First-principles data

pyrophanite (manganese titanate) by PBEsol => total magnetic moment per atom 0.00 μB/atom
Cd1 Ni1 Si2 Y1 (space group I-4m2) by MACE-MPA-0 (machine-learned potential) => min. optical phonon freq. at Γ (imag. as negative) 81.56 cm-1
Sc2InAlN4 (space group R-3m), +1.5% biaxial strain in the (0001) plane by HSE06 => computed direct gap Eg,dir 3.462 eV
Hf1 Ir2 Mg1 (space group Fm-3m), fixed MgTiIr2 cell by r2SCAN => DOS within ~0.2 eV of EF 0.052 states/eV per atom
Sc4BiSb3 (space group Cmmm) by MACE-MPA-0 (machine-learned potential) => E_form -0.87 eV/atom
Cu2HgSnSe2Te2 (space group Fmm2) by PBEsol+D3(BJ) (remark: doubtful: it includes the strain energy of another functional's geometry) => E_form -0.08 eV/atom
Cl6 Cs1 Ge1 K1 (space group F-43m) by PBEsol => incompressibility 13 GPa
Ac1 K2 Sc1 Se4 (space group P2/m) by PBEsol => E_form -1.65 eV/atom
gallium(III) telluride (space group I41md) by PBEsol (remark: doubtful) => mean electronic dielectric constant ε∞ 8.335, n∞ (orientational average) 2.887
Ba2 O6 Rh1 V1 (space group Fm-3m), fixed Ba2RhNbO6 cell by TASK => computed electronic band gap 0.38 eV
rhombohedral CsGeCl3 (space group R3m) by HSE06 => unit cell dimension a 7.775 angstrom, lattice constant c 9.667 angstrom, density ρ 3.070 g/cc, mean distance to the closest neighbouring atom 2.672 angstrom [expt.: CsGeCl3 (hexagonal): density 3.15 g/cm³ (298 K)]
Al1 As2 In3 Sb2 (space group P3m1) by r2SCAN (remark: without LO-TO splitting) => highest Γ-point phonon frequency 337 cm-1
F3 I1 Mn2 (space group Cm) by rVV10 (remark: not the ground state) => atomic volume 21.7 Å3/atom
Li1 Sb1 Sr1 (space group P4/nmm) by PBEsol => computed electronic band gap 0.64 eV
N2 Se1 Th2 (space group P-3m1) by M06-2X => computed electronic band gap 4.89 eV
S1 Se1 Te2 Zn4 (space group R3m) by r2SCAN => E_form -0.69 eV/atom